crystal, symmetry, system, functional, remark, result
Hf₆Ir₅Rh, "P-1, triclinic", "neutral vacant Ir site (next to 7 Hf and 4 Ir), 24-atom cell, μ_i = μ_i(pure element)", PBEsol, -, formation energy 2.4 eV
Ag₁₂InSn₃, "P4/mmm, tetragonal", "neutral vacant Sn site (site 2 of 2), 32-atom cell, μ_i = μ_i(pure element)", LDA, doubtful: it includes the strain energy of another functional's geometry, formation energy 1.3 eV
Ge₃Se₃SnTe(11-20) surface, "R3m, rhombohedral", film thickness 8.1 Å, PBEsol, -, ionization energy 4.8 eV
BaGeO₆Os, "P312, trigonal", "neutral Ba self-interstitial, 27-site supercell", PBEsol, -, density of states within about 0.4 eV of the Fermi level 0.542 states/eV per atom